| Formula | Space group | Case | Method | Remark | Result |
|---|---|---|---|---|---|
| cubic copper | #225 | substitutional-interstitial Zn-O pair (Zn on the Cu site), 108-site supercell, 4.03 Å apart, sharing 1 host neighbour, O beside 6 Cu | RPBE on rescaled r2SCAN geometries | not checked against measurements | Eb (positive if bound) 0.010 eV |
| missing O atom near the interface of amorphous Al2O3 with amorphous InGaZn4O7 | - | 6.4 Å into the amorphous InGaZn4O7 from interface 1, total charge 0, reaction: the O vacancy + H2 → 2 H on its cations | RPBE + transition-state theory with a kT/h prefactor | one path at one site in one model; not checked against measurements | log10 kf (kf in s⁻¹, ZPE-corrected) at 125 °C 2.8; log10 kf (kf in s⁻¹, ZPE-corrected) at 400 °C 7.1; log10(k_reverse [s⁻¹]) at 125 °C, incl. ZPE 0.6; log10(k_reverse [s⁻¹]) at 400 °C, incl. ZPE 5.9 |